Compound, Symmetry, Theory, Result
MgHPO3·6H2O, No. 146, r²SCAN+rVV10, average net Bader charge per Mg atom 1.78 e; average net Bader charge per H atom 0.55 e; average net Bader charge per P atom 3.65 e; average net Bader charge per O atom -1.40 e
AlZnAu6Ba2, No. 166, r2SCAN meta-GGA, average net Bader charge per Ba atom 1.41 e; average net Bader charge per Au atom -0.89 e; average net Bader charge per Zn atom 0.47 e; average net Bader charge per Al atom 2.02 e
Pt2Sc2Sr, No. 139, r2SCAN meta-GGA, average net Bader charge per Sr atom 1.37 e; average net Bader charge per Sc atom 1.49 e; average net Bader charge per Pt atom -2.17 e
AgZn4Ga, C2/c, r2SCAN meta-GGA, average net Bader charge per Ag atom -0.33 e; average net Bader charge per Zn atom 0.09 e; average net Bader charge per Ga atom -0.02 e
ScCe3Rb4Se8, No. 166, r²SCAN+rVV10, average net Bader charge per Rb atom 0.79 e; average net Bader charge per Ce atom 1.81 e; average net Bader charge per Sc atom 1.85 e; average net Bader charge per Se atom -1.30 e
CeZnSbN, P4/nmm, r2SCAN meta-GGA, average net Bader charge per Ce atom 1.94 e; average net Bader charge per Zn atom 0.32 e; average net Bader charge per Sb atom -0.80 e; average net Bader charge per N atom -1.46 e
AuCoLa4, No. 15, r2SCAN meta-GGA, average net Bader charge per La atom 0.97 e; average net Bader charge per Co atom -1.81 e; average net Bader charge per Au atom -2.07 e
Ir5Ti4Y, No. 123, r2SCAN meta-GGA, average net Bader charge per Y atom 1.61 e; average net Bader charge per Ti atom 1.58 e; average net Bader charge per Ir atom -1.58 e
Ru3Sc3Ce, No. 160, r2SCAN meta-GGA, average net Bader charge per Ce atom 0.87 e; average net Bader charge per Sc atom 1.46 e; average net Bader charge per Ru atom -1.75 e
C10H16Ag2Br4N4, No. 14, r²SCAN+rVV10, average net Bader charge per Ag atom 0.45 e; average net Bader charge per C atom 0.50 e; average net Bader charge per N atom -1.34 e; average net Bader charge per H atom 0.12 e; average net Bader charge per Br atom -0.62 e
tantalum tetrachloride (TaCl4), No. 12, r²SCAN+rVV10, average net Bader charge per Ta atom 2.21 e; average net Bader charge per Cl atom -0.55 e
Zn2Mg2Sr, No. 12, r2SCAN meta-GGA, average net Bader charge per Sr atom 1.33 e; average net Bader charge per Mg atom 0.95 e; average net Bader charge per Zn atom -1.61 e
SnGaZnSb3, No. 44, r²SCAN+rVV10, average net Bader charge per Zn atom 0.31 e; average net Bader charge per Ga atom 0.36 e; average net Bader charge per Sn atom 0.36 e; average net Bader charge per Sb atom -0.34 e
Mg2GeI6, No. 162, r²SCAN+rVV10, average net Bader charge per Mg atom 1.68 e; average net Bader charge per Ge atom 0.76 e; average net Bader charge per I atom -0.68 e
InAuRh2, No. 225, r2SCAN meta-GGA, average net Bader charge per Rh atom -0.23 e; average net Bader charge per Au atom -0.34 e; average net Bader charge per In atom 0.79 e
PtTi3C, No. 167, r2SCAN meta-GGA, average net Bader charge per Ti atom 1.56 e; average net Bader charge per Pt atom -2.51 e; average net Bader charge per C atom -2.16 e
Pt4HfMg3, No. 51, r2SCAN meta-GGA, average net Bader charge per Mg atom 1.62 e; average net Bader charge per Hf atom 1.85 e; average net Bader charge per Pt atom -1.68 e
BaCu2Se2, Pnma, r2SCAN meta-GGA, average net Bader charge per Ba atom 1.39 e; average net Bader charge per Cu atom 0.31 e; average net Bader charge per Se atom -1.01 e
NiZrC, No. 189, r2SCAN meta-GGA, average net Bader charge per Zr atom 1.76 e; average net Bader charge per Ni atom -0.15 e; average net Bader charge per C atom -1.61 e
RhNi2Te4, No. 74, r2SCAN meta-GGA, average net Bader charge per Ni atom 0.08 e; average net Bader charge per Rh atom -0.19 e; average net Bader charge per Te atom 0.01 e
Ag3Ca4F12, No. 204, r2SCAN meta-GGA, average net Bader charge per Ag atom 0.94 e; average net Bader charge per Ca atom 1.68 e; average net Bader charge per F atom -0.80 e
ZnIr2Hf, No. 225, r2SCAN meta-GGA, average net Bader charge per Hf atom 1.84 e; average net Bader charge per Ir atom -1.17 e; average net Bader charge per Zn atom 0.50 e
HfGa2F6, No. 136, r2SCAN meta-GGA, average net Bader charge per Ga atom 0.91 e; average net Bader charge per Hf atom 2.91 e; average net Bader charge per F atom -0.79 e
RbAg3Se2, C2/m, r2SCAN meta-GGA, average net Bader charge per Rb atom 0.81 e; average net Bader charge per Ag atom 0.24 e; average net Bader charge per Se atom -0.76 e
ZrHfBa2S6, No. 225, r²SCAN+rVV10, average net Bader charge per Ba atom 1.58 e; average net Bader charge per Hf atom 2.26 e; average net Bader charge per Zr atom 2.21 e; average net Bader charge per S atom -1.27 e
Al2Sc6ON, No. 225, r2SCAN meta-GGA, average net Bader charge per Sc atom 1.38 e; average net Bader charge per Al atom -2.30 e; average net Bader charge per O atom -1.59 e; average net Bader charge per N atom -2.10 e
VCsF5, No. 15, r²SCAN+U, average net Bader charge per Cs atom 0.96 e; average net Bader charge per V atom 2.45 e; average net Bader charge per F atom -0.68 e
Hg5CsCl11, No. 12, r²SCAN+rVV10, average net Bader charge per Cs atom 0.87 e; average net Bader charge per Hg atom 0.90 e; average net Bader charge per Cl atom -0.49 e
MgCd2(PO4)2, P-1, r2SCAN meta-GGA, average net Bader charge per Mg atom 1.78 e; average net Bader charge per Cd atom 1.43 e; average net Bader charge per P atom 3.87 e; average net Bader charge per O atom -1.55 e
K6BaO4, P63mc, r2SCAN meta-GGA, average net Bader charge per K atom 0.78 e; average net Bader charge per Ba atom 1.34 e; average net Bader charge per O atom -1.50 e
AuRhMn2, No. 47, r2SCAN meta-GGA, average net Bader charge per Mn atom 0.82 e; average net Bader charge per Rh atom -0.77 e; average net Bader charge per Au atom -0.88 e
C7H5KO5S, No. 2, r²SCAN+rVV10, average net Bader charge per K atom 0.90 e; average net Bader charge per H atom 0.20 e; average net Bader charge per C atom 0.20 e; average net Bader charge per O atom -1.34 e; average net Bader charge per S atom 3.40 e